Computed values

At the r²SCAN+rVV10 level, Ba2Ca2BiAsO in I4mm shows a highest phonon frequency of 366 cm-1, a highest longitudinal phonon frequency at gamma of 344 cm-1, a mean phonon frequency of 145 cm-1, a Debye temperature of the mean phonon frequency of 278 K, a widest phonon gap of 0 cm-1 and a zero point energy of 26.9 meV/atom. According to r²SCAN, AlB2-type ScB2 has a highest phonon frequency of 799 cm-1, a mean phonon frequency of 488 cm-1, a Debye temperature of the mean phonon frequency of 937 K, a widest phonon gap of 0 cm-1, a zero point energy of 90.8 meV/atom and an isochoric specific heat at 298 K of 0.720 J/(g K). In experiments on it, the Debye temperature is 1020 K (AlB2 type). At the r²SCAN level, Cu2InAlS4 in I-4 shows a highest phonon frequency of 450 cm-1, a highest longitudinal phonon frequency at gamma of 450 cm-1, a mean phonon frequency of 220 cm-1, a Debye temperature of the mean phonon frequency of 422 K, a widest phonon gap of 58 cm-1 and a zero point energy of 41.0 meV/atom. According to r²SCAN, zinc-blende AlAs in F-43m has a highest phonon frequency of 399 cm-1, a highest longitudinal phonon frequency at gamma of 399 cm-1, a mean phonon frequency of 240 cm-1, a Debye temperature of the mean phonon frequency of 460 K, a widest phonon gap of 112 cm-1 and a zero point energy of 44.6 meV/atom. Experiment gives it a zone-centre LO phonon of 404.1 cm⁻¹ (Raman) and a Debye temperature of 417 K (cubic, 300 K).